Simulation summary

Calculations on Sr<sub>3</sub>FeSbO<sub>7</sub> (I4mm) with UppASD on a fit to orders in HSE06 yield a Néel point adopted for the spin-dynamics calculation of 374 K, a maximum spin-wave frequency at room temperature of 14.6 THz and a highest-energy magnon linewidth at room temperature of 2.0 THz.
With UppASD on a fit to orders in HSE06, we obtain for calcite-type FeBO<sub>3</sub> a Néel point adopted for the spin-dynamics calculation of 377 K, a maximum spin-wave frequency at room temperature of 7.1 THz and a highest-energy magnon linewidth at room temperature of 1.9 THz.
Calculations on the copper nickel oxide CuNiO<sub>2</sub> (Cmcm) with UppASD on a fit to orders in HSE06 yield a Néel point adopted for the spin-dynamics calculation of 479 K, a maximum spin-wave frequency at room temperature of 43.3 THz and a highest-energy magnon linewidth at room temperature of 5.1 THz.